With PBEsol, we obtain for MgCdSSe [P3m1] an average volume per atom of 25.3 Å³/atom.
Calculations on orthorhombic WMoO5 [No. 38] with PBEsol yield a lattice parameter along the a axis of 3.786 Å, a b-axis length of 3.735 Å, a lattice parameter c of 12.97 Å, a ρ of 6.515 g/cm³, a mean NN distance of 1.897 Å and a minimum nearest-neighbour distance of 1.840 Å.